Formula  Functional  Remark  Result
PtSn on InGaP2(001)  r²SCAN  -  interface energy E_int 0.79 J/m²
PdSe2(001) grown on V2Se9(110)  r²SCAN+rVV10  -  work of separation (WoS) 0.28 J/m²; minimum interfacial distance 2.82 Å; interface dipole -0.39 eV
crystalline CuRu on amorphous HfO2 with 4.5 O/nm² between them  r²SCAN  a learned potential made the glass; this method failed its lab check  effective work function (EWF) 5.303 eV
Pd2As–4H-SiC(0001) interface  r²SCAN with HSE06 band edges  this method failed its lab check  Schottky barrier to the conduction band 1.41 eV; Schottky barrier to the valence band 1.73 eV
YPt3(110) grown on NbP(101)  r²SCAN+rVV10  -  work of separation (WoS) 3.97 J/m²; minimum interfacial distance 2.20 Å; work function of YPt3 minus that of NbP 0.37 eV
Ir2Si–GaAs(110) interface  r²SCAN  -  interface energy E_int 1.23 J/m²
amorphous Al2O3 covered by crystalline Ta3NbN4, with 4.5 interfacial O atoms per nm²  r²SCAN with HSE06 band edges  a learned potential made the glass; doubtful  Schottky barrier to the valence band 3.583 eV
largely disordered AlBa on amorphous HfO2  r²SCAN  a learned potential made the glass; this method failed its lab check  effective work function (EWF) 3.293 eV
PbS(110) grown on MnF2(100)  r²SCAN+rVV10  -  work of separation (WoS) 0.48 J/m²; minimum interfacial distance 2.42 Å; interface dipole -1.41 eV
amorphous Y2O3 on GaAs  r²SCAN with hybrid band edges  a learned potential made the glass; this method failed its lab check  electron tunneling barrier 1.771 eV; hole tunneling barrier 2.461 eV
amorphous Ti0.8Hf0.2O2 on InP  dielectric-dependent PBE0  a learned potential made the glass; this method failed its lab check  calculated gate dielectric bandgap 4.806 eV
Mg on AlGaAs2(001)  r²SCAN with HSE06 band edges  this method failed a lab check: a barrier's change between two contacts on one III–V crystal; this method failed a lab check: a barrier's change between two nitrides or other such compounds on Si or Ge  Schottky barrier to the conduction band 0.90 eV; Schottky barrier to the valence band 0.84 eV